First-principles data

According to r2SCAN, the (110) surface plane of CuMnGaS3 (copper manganese gallium sulfide) [I-42d, no. 122] has a specific surface energy of 0.57 J/m².

According to r2SCAN+rVV10, Zn2TiO4 [P4322] has a calculated density of 5.39 g/cc, an energy above the convex hull of competing phases of 7 meV atom⁻¹ and an energy of cohesion of 5.22 eV per atom. Experimentally, Zn2TiO4 (spinel, Fd-3m) has a density of 5.32 g/cm³ (X-ray density).